Computed values

Within PBEsol, Mg2HfGeO6 in R3 (R3-ordered, unlike-pair fraction 54%) is found to have a theoretical band gap of 3.47 eV.
Within evGW0@r2SCAN, C3H6MoN2O6 in P21/m (at 4.5 gigapascals) is found to have a theoretical band gap of 5.45 eV.